mBJ predicts that HgNaCsSe2 (No. 119) has a hole mass (harmonic mean over directions) of 0.698 m_e.

LAK gives Mg3Pb3Se5Te (P3m1) a hole mass (harmonic mean over directions) of 1.067 m_e.

PBEsol+D3(BJ) gives InKCl2 (No. 166) (remark: doubtful: it relaxed to a cell whose proportions differ from the given one's by over 8%) a hole mass (harmonic mean over directions) of 1.645 m_e, an elastic constant C11 of 13.36 GPa, an elastic constant C12 of 12.38 GPa, an elastic constant C13 of 19.41 GPa and an elastic constant C33 of 77.16 GPa.

rVV10 predicts that Ga2TeS4 (No. 12) has a hole mass (harmonic mean over directions) of 0.679 m_e, a shear modulus (Hill average) of 13.56 GPa, a Young's modulus (Hill average) of 33.87 GPa, a highest zone-centre vibration of the computed cell of 376.7 cm⁻¹ and a Poisson's ratio (Hill average) of 0.249.

r2SCAN meta-GGA predicts that TlCs4I3Cl2 (No. 1) (remark: doubtful) has a hole mass (harmonic mean over directions) of 5.738 m_e.

DFT-LDA gives PbCaSr2Te4 (No. 10) (remark: doubtful) a hole mass (harmonic mean over directions) of 0.632 m_e.

r2SCAN meta-GGA gives ordered Rb0.5K0.5TlBr1.5Cl0.5 (No. 6) (remark: doubtful) a hole mass (harmonic mean over directions) of 1.294 m_e.

r2SCAN meta-GGA predicts that ordered Zn0.5Hg0.5S0.25Se0.25Te0.5 (No. 42) (remark: doubtful: the gap is so narrow that the bands may be inverted) has a hole mass (harmonic mean over directions) of 0.072 m_e.

HSE06 hybrid DFT gives NbGaO4 (No. 216) (remark: doubtful) a hole mass (harmonic mean over directions) of 3.782 m_e.

DFT-LDA gives MgCd3SeTe2S (Pm) (remark: doubtful: the gap is so narrow that the bands may be inverted) a hole mass (harmonic mean over directions) of 0.172 m_e.

r2SCAN meta-GGA predicts that Y2SSe2 (No. 166) has a hole mass (harmonic mean over directions) of 1.010 m_e.

GGA-PBEsol predicts that Ga2Ca3O6 (No. 139) has a hole mass (harmonic mean over directions) of 1.041 m_e, a shear modulus (Hill average) of 44.57 GPa, a Young's modulus (Hill average) of 120.4 GPa, an elastic constant C11 of 184.8 GPa and an elastic constant C12 of 171.2 GPa.

TASK gives CsKSe (F-43m) (remark: doubtful) a hole mass (harmonic mean over directions) of 2.946 m_e.

r2SCAN meta-GGA gives Li2AgPS4 (No. 121) a hole mass (harmonic mean over directions) of 1.054 m_e.

TM gives TaNaCs2Te4 (No. 121) a hole mass (harmonic mean over directions) of 0.797 m_e.

MS2 predicts that Sr2LiNSe (No. 123) has a hole mass (harmonic mean over directions) of 0.818 m_e and a median energy of the optical transitions of 4.689 eV.

EV93 gives Cd2MgPbTeSSe2 (No. 1) (remark: doubtful) a hole mass (harmonic mean over directions) of 0.830 m_e.

DFT-LDA gives Tl2CaBr4 (No. 12) (remark: doubtful: it relaxed to a cell whose proportions differ from the given one's by over 8%) a hole mass (harmonic mean over directions) of 1.023 m_e.

GGA-PBEsol gives TaCu3SeS2Te (No. 8) a hole mass (harmonic mean over directions) of 0.510 m_e, a shear modulus (Hill average) of 27.36 GPa, a Young's modulus (Hill average) of 67.80 GPa, a highest zone-centre vibration of the computed cell of 405.7 cm⁻¹, an energy of mixing from Cu3TaS3Te and Cu3TaSe3Te in the R3m structure of -0.504 meV/atom and a Poisson's ratio (Hill average) of 0.239.

rMS-RPBEl gives Sr2LiAsO (No. 123) (remark: doubtful: the gap is so narrow that the bands may be inverted) a hole mass (harmonic mean over directions) of 0.199 m_e.

SG4 gives ordered BeCdSe1.5Te0.5 (No. 6) a hole mass (harmonic mean over directions) of 0.263 m_e.

r2SCAN meta-GGA gives Ba6SSe3Te2 (No. 12) a hole mass (harmonic mean over directions) of 0.522 m_e.

r2SCAN meta-GGA gives Ca2SbH (No. 129) a hole mass (harmonic mean over directions) of 0.465 m_e.

DFT-LDA gives MgBa2P2 (No. 36) a hole mass (harmonic mean over directions) of 0.467 m_e.